crystal	symmetry	system	method	remark	result
reaction B2* → 2 B* on Si-terminated MnP-type RhSi(011) (axes b < a < c)	-	-	rev-vdW-DF2	the saddle has no imaginary mode on a rigid slab	B–B distance at the transition state (breaking bond) 2.61 Å; net QTAIM charge on the adsorbate in the transition state -0.95 e; ΔZPE‡ (forward) -0.03 eV
Mn-for-Al substitution at the (101)[010] symmetric tilt grain boundary in the θ phase CuAl₂	-	substituting for Al 3.5 Å from the boundary plane, one solute atom per 0.92 nm²	r²SCAN	not checked against measurements; a lower structure of the clean boundary exists	energy of the segregated solute minus that of the solute on a substitutional site in bulk CuAl₂ 0.04 eV
sulfur-containing Σ = 3 (110) twist boundary in body-centred cubic Mo	-	substituting for Mo, 1.19 solute atoms per nm²	r²SCAN	-	d_min(S-Mo) 2.51 Å; Bader partial charge on the S solute -1.10 e; normal expansion relative to the clean grain boundary -0.04 Å
amorphous 2:1:2 indium-gallium-zinc oxide	-	H atom (neighbours In at 1.74 Å (which has 4 O); nearest O at 2.67 and 2.82 Å) at an O vacancy holding one H (charge -1; as H on metal; the missing O was bonded to 3 In; nearest metals In at 2.1 Å, In at 2.1 Å, In at 2.2 Å, Ga at 3.3 Å and In at 3.3 Å)	r²SCAN	such values missed their lab check, which had only other elements; a learned potential made the glass; metals trap two of the electrons, and in HSE06 such forms are almost never as stable as charge +1	electric quadrupole coupling constant C_Q of the ²H nucleus 0.061 MHz; asymmetry parameter of the nuclear quadrupole interaction 0.06
gas-phase dissociative electron attachment e⁻ + Sc(OMe)2 → Sc(OMe)⁻ + OCH3	-	-	r²SCAN-D4//ωB97X-D3(BJ)	not checked against measurements	Eth (thermochemical, 0 K) 4.12 eV
polar orthorhombic (Pca21) ZrO2 with Ti on 12.5% of the cation sites	-	(001) film at 0% biaxial strain, one quasi-random Zr28Ti4O64 cell, single domain, axis 1 the long one and 3 along the polarization as counted from fluorite	r²SCAN+rVV10	not checked against measurements	piezoelectric strain coefficient d33,f of a clamped thin film, normal to the film plane -8.81 pm/V
zinc telluride	F4̄3m, no. 216	(110) APB with an in-plane rigid-body translation, after sliding sideways from the ideal structure	r²SCAN	not checked against measurements	planar fault energy 367 mJ/m²
oxidative attack by aqueous peroxyacetic acid on the Ge–H bond of the Ge model cluster GeH₂(GeH₃)-H	-	3 further explicit waters, etchant at 1 mol/L, one-step oxidation	ωB97M-V/C-PCM//B3LYP-D4	this method missed its lab check	reactant-complex free energy at 25 °C, referenced to the free reactants 37.5 kJ/mol; ΔG of the product complex vs. separated reactants (25 °C) -329.1 kJ/mol
aluminum arsenide	-	Sb at the Al position, charge +2, no free-carrier scattering, 1e20 defects/cm³	PBEsol (partly with r²SCAN force constants) + T-matrix and Boltzmann transport	the same calculation in r2SCAN missed its lab check on dopants that give free carriers; the defect's scattering is probably a little low; from a small supercell, whose images affect the defect strongly	lattice thermal conductivity κL at room temperature including only the force-constant perturbation of the defect 49.1 W/m-K
adsorbate-free (111) surface of CoSi₂ with Si/Co/Si as its top three atomic layers	-	C atom (bonded to 2 H, C and S) of intact adsorbed BuSH, coverage 0.91 per nm²	r²SCAN ΔSCF on r²SCAN+rVV10 geometries	not checked against measurements	core-level C 1s binding-energy shift (relative to C bonded to 2 H, C and S in gaseous BuSH, after adding the adsorbate-free surface's work function) -1.29 eV; initial-state part of the C 1s shift (relative to C bonded to 2 H, C and S in gaseous BuSH, after adding the adsorbate-free surface's work function) 1.23 eV; final-state (screening) part of the C 1s shift (relative to C bonded to 2 H, C and S in gaseous BuSH, after adding the adsorbate-free surface's work function) -2.52 eV
ZrO₂:Ba,Ta (3.12 and 6.25 cat%, respectively) in the monoclinic P21/c phase	-	stress-free, one quasi-random Zr29Ta2BaO64 cell	LDA	-	average clamped static dielectric constant 20.6; lowest eigenvalue of the clamped static dielectric tensor 16.5; intermediate principal value of the clamped static dielectric tensor 21.7; largest principal static dielectric constant at fixed strain 23.5
TaCl5 adsorbed on bare amorphous InGaZnO4	-	coverage 0.86 per nm², intact	ωB97M-V//r²SCAN+rVV10	not checked against measurements; partly dissociated, with a bond stretched by over 18%; one small patch, and a learned potential made the glass; a bond of the surface opens	energy of adsorption, negative when adsorption is favorable -3.78 eV